Calculated properties

When the CuMoTi6(100) surface (space group I4/mmm, tetragonal) (6.4 Å film) is calculated with SOGGA (remark: doubtful: it includes the strain energy of another functional's geometry), the specific surface energy is 2.12 J m-2. We ran SevenNet-0 (machine-learned potential) on the Al5CuIr4(101) surface (space group P4/mmm, tetragonal) (8.8 Å film) and found that its specific surface energy is 2.18 J m-2. When the Al2AuZr2(100) surface (space group P4/mbm, tetragonal) (16.4 Å film) is calculated with PET-OMat-S (machine-learned potential), the specific surface energy is 1.71 J m-2. When the Ga2MoTi2(101) surface (space group P4/mbm, tetragonal) (12.1 Å film) is calculated with DFT-HSE06 (remark: doubtful: it includes the strain energy of another functional's geometry), the specific surface energy is 2.16 J m-2. When the (110) surface of Ti4CuGa5 (space group P4/m) (4.4 Å film) is calculated with DFT-r2SCAN, the specific surface energy is 2.10 J m-2. When the (110) surface of TiRu3RhAl3 (space group P4mm) (10.6 Å film) is calculated with DFT-r2SCAN, the specific surface energy is 2.46 J m-2. When the (110) surface of Pt7Sn3 (space group C2/m) (7.6 Å film) is calculated with DFT-HSE06 (remark: doubtful: it includes the strain energy of another functional's geometry), the specific surface energy is 1.53 J m-2. We ran DFT-PBEsol on the IrGeP(110) surface (space group Pmn21, orthorhombic) (10.1 Å film) and found that its specific surface energy is 1.46 J m-2. When the AgYS2(100) surface (space group P2/m, monoclinic) (19.4 Å film) is calculated with DFT (LDA) (remark: doubtful: it includes the strain energy of another functional's geometry), the specific surface energy is 0.46 J m-2. When the MnCrV3(001) surface (space group Cmcm, orthorhombic) (8.1 Å film) is calculated with r2SCAN-L (remark: doubtful: it includes the strain energy of another functional's geometry), the specific surface energy is 2.97 J m-2. When the In2IrSr(001) surface (space group Cmcm, orthorhombic) (16.1 Å film) is calculated with DFT-PBEsol, the specific surface energy is 1.00 J m-2. When the Al3CuIr2Ru2(11-20) surface (space group R-3m, rhombohedral) (8.4 Å film) is calculated with DFT-HSE06 (remark: doubtful: it includes the strain energy of another functional's geometry), the specific surface energy is 2.44 J m-2. When the IrMnTiGe(110) surface (space group F-43m, cubic) (4.2 Å film) is calculated with PET-OMat-S (machine-learned potential), the specific surface energy is 1.68 J m-2. We ran MACE-MPA-0 (machine-learned potential) on the SnNiCuAg(010) surface (space group Ama2, orthorhombic) (8.9 Å film) and found that its specific surface energy is 0.72 J m-2. We ran HSE12s on the SrLi2Na2P2(11-20) surface (space group R-3m, rhombohedral) (6.6 Å film) (remark: doubtful: it includes the strain energy of another functional's geometry) and found that its specific surface energy is 0.76 J m-2. We ran DFT (LDA) on the Mg2GeO4(110) surface (space group Pbam, orthorhombic) (8.9 Å film) (remark: doubtful: it includes the strain energy of another functional's geometry) and found that its specific surface energy is 1.89 J m-2. We ran MACE-MPA-0 (machine-learned potential) on the Ag3Au2(010) surface (space group Immm, orthorhombic) (6.1 Å film) and found that its specific surface energy is 0.82 J m-2. We ran HISS on the Al3Ni2Pd(101) surface (space group P4/mmm, tetragonal) (11.1 Å film) (remark: doubtful: it includes the strain energy of another functional's geometry) and found that its specific surface energy is 2.22 J m-2. We ran DFT-r2SCAN on the Ag3BrI2(010) surface (space group Imm2, orthorhombic) (13.5 Å film) and found that its specific surface energy is 0.10 J m-2. We ran DFT-r2SCAN on the (001) surface of CsHS2O7 (space group P-1) (8.6 Å film) and found that its specific surface energy is 0.16 J m-2. When the Ag5MgSr(100) surface (space group I-4m2, tetragonal) (10.8 Å film) is calculated with MACE-MPA-0 (machine-learned potential), the specific surface energy is 0.73 J m-2. We ran DFT-HSE06 on the Au(110) surface (space group C2/m, monoclinic) (9.9 Å film) (remark: doubtful: it includes the strain energy of another functional's geometry) and found that its specific surface energy is 0.80 J m-2. Experimentally, Au (fcc, Fm-3m) has a mean surface energy of 1.4 J/m² (solid surface tension). When the MoAs2(010) surface (space group C2/m, monoclinic) (4.9 Å film) is calculated with PET-OMat-S (machine-learned potential), the specific surface energy is 1.31 J m-2. When the SnZn2As3(010) surface (space group Cc, monoclinic) (18.3 Å film) is calculated with DFT-HSE06 (remark: doubtful: it includes the strain energy of another functional's geometry), the specific surface energy is 0.66 J m-2. We ran PET-OMat-S (machine-learned potential) on the (11-20) surface of Li2TiN2 (space group P-3m1) (9.1 Å film) and found that its specific surface energy is 1.33 J m-2. We ran DFT-r2SCAN on the (100) surface of Ta3Ge2 (space group P4/mbm) (3.4 Å film) and found that its specific surface energy is 2.43 J m-2. We ran DFT-HSE06 on the Ga3MnCa3Ge2(10-10) surface (space group P-62m, hexagonal) (18.1 Å film) (remark: doubtful: it includes the strain energy of another functional's geometry) and found that its specific surface energy is 0.96 J m-2. We ran DFT-PBEsol on the CuRh5(010) surface (space group C2/m, monoclinic) (5.6 Å film) and found that its specific surface energy is 2.63 J m-2. When the AlCoVTi(110) surface (space group F-43m, cubic) (4.2 Å film) is calculated with MACE-MPA-0+D3(BJ) (machine-learned potential), the specific surface energy is 2.58 J m-2. When the V3Ti(001) surface (space group P4/nmm, tetragonal) (12.5 Å film) is calculated with vdW-DF-C09 (remark: doubtful: it includes the strain energy of another functional's geometry), the specific surface energy is 1.85 J m-2. When the (10-10) surface of AcOH (space group R-3m) (4.8 Å film) is calculated with MACE-MPA-0 (machine-learned potential), the specific surface energy is 0.94 J m-2. When the TlSr(110) surface (space group Pm-3m, cubic) (17.0 Å film) is calculated with PET-OMat-S (machine-learned potential), the specific surface energy is 0.34 J m-2.